r2SCAN run on HfZr2TiSi8 (space group Cm), neutral Zr-site vacancy (V_{Zr}) (site 2 of 2), 36-atom supercell, referenced to the pure elements finished: formation energy = 3.46 eV
r2SCAN+rVV10 run on zinc-blende scandium nitride, (110) face, slab thickness = 8.6 Å finished: electron affinity = 2.03 eV
LDA run on CaMgSiCO6 (space group R3) (remark: doubtful) finished: hole mass (harmonic mean over directions) = 9.105 m_e
HSE06@PBE run on rock-salt barium sulfide, (001) face, slab thickness = 12.9 Å finished: ionization potential = 4.89 eV [expt.: BaS (cubic, Fm-3m): ionisation energy 4.9 eV (298 K, photoelectric threshold)]
PBE run on Be2Zn4Te3Se3 (space group Cm) finished: electron effective mass = 0.16 m_e
PBE run on Cs4Sb3As3 (space group Cm) finished: mean distance from As to its nearest neighbour = 2.408 Å
PBE run on Ru3Ga (space group P6_3/mmc) finished: lattice constant a = 5.454 Å, lattice constant c = 4.357 Å
PBEsol run on Al3As2Sb (space group P3m1), (11-20) surface, 4.1 Å film finished: electron affinity = 3.79 eV